Calculated properties

ThOs2Si2 (space group I4/mmm) by r2SCAN meta-GGA → mean imaginary part of the interband dielectric function from 800 to 2500 nm 20
Ge2Ti2W (space group P4/mbm) by r2SCAN meta-GGA → mean imaginary part of the interband dielectric function from 800 to 2500 nm 41
Mn5Nb4W (space group P4/mmm) by r2SCAN meta-GGA → mean imaginary part of the interband dielectric function from 800 to 2500 nm 25
Ni3Pt (space group C2/m) by r2SCAN meta-GGA → mean imaginary part of the interband dielectric function from 800 to 2500 nm 49
Fe3Pd2Pt (space group Cmmm) by r2SCAN meta-GGA → mean imaginary part of the interband dielectric function from 800 to 2500 nm 18
La2Zn4Ge3Si (space group P-4m2) by r2SCAN meta-GGA → mean imaginary part of the interband dielectric function from 800 to 2500 nm 33
AsGeTa (space group P4/nmm) by r2SCAN meta-GGA → mean imaginary part of the interband dielectric function from 800 to 2500 nm 13
Co4Ge4ScSn2 (space group I-42m) by r2SCAN meta-GGA → mean imaginary part of the interband dielectric function from 800 to 2500 nm 15
ordered ScAs0.75P0.25 (space group Cmmm) by r2SCAN meta-GGA → mean imaginary part of the interband dielectric function from 800 to 2500 nm 7.9
MoRhPt2 (space group Pmm2) by r2SCAN meta-GGA → mean imaginary part of the interband dielectric function from 800 to 2500 nm 59
ScRhAs (space group Pnma) by r2SCAN meta-GGA → mean imaginary part of the interband dielectric function from 800 to 2500 nm 18
AgCaGa2 (space group Pnma) by r2SCAN meta-GGA → mean imaginary part of the interband dielectric function from 800 to 2500 nm 22
ZrIr5Al4 (space group P4/mmm) by r2SCAN meta-GGA → mean imaginary part of the interband dielectric function from 800 to 2500 nm 14
LiAcPt2Si2 (space group P-3m1) by r2SCAN meta-GGA → mean imaginary part of the interband dielectric function from 800 to 2500 nm 24
FeScSi (space group I4/mmm) by r2SCAN meta-GGA → mean imaginary part of the interband dielectric function from 800 to 2500 nm 33
CoCuTi2 (space group P4/mmm) by r2SCAN meta-GGA → mean imaginary part of the interband dielectric function from 800 to 2500 nm 32